Calculated properties

compound	space group	system	method	density of states N(E) averaged over approximately E_F ± 0.4 eV [states/eV per atom]
YAuBi2	C2/m	In_{Au} defect, 1 in 8	PBEsol	0.388
Ag6InAl	R-3	Mg substituting for In, 1 in 4	HSE06	0.248
Ni2AuSn4	R-3m	Pd_{Au} defect, 1 in 4	HSE12	0.262
Hf2TaSnS8	P3m1	Ti substituting for Hf (site 2 of 2), 1 in 8	r²SCAN+D3(BJ)	0.212
BaFe2C2	I4/mmm	Mn substituting for Fe, 1 in 10	PBEsol	0.766
Be17Ta2	R-3m	v_{Be}^0 defect (10-fold site), 38-atom cell	BEEF-vdW	0.194
Ca2RhZn3	R-3m	v_{Ca}^0 defect, 24-atom cell	r2SCAN	0.498
SrCa2ZnN	Pmmm	Ba_{Sr} defect, 1 in 6	r2SCAN	0.665